Simulation summary

According to DFT-r2SCAN, MgGa₃O in Pm-3m has a density of states within about 0.2 eV of the Fermi level of 0.404 states/eV per atom.

At the DFT-HSE06 level, Ga₂SbP in I-42d shows a calculated band gap of 1.57 eV.

According to DFT-HSE06, Hf2NbGa in P4/mmm has a lowest optical phonon at the zone centre (negative if imaginary) of 100.8 cm⁻¹.

At the DFT-PBEsol level, Cs2TeO4 in I4/mmm shows a mean electron mass of 0.74 electron masses.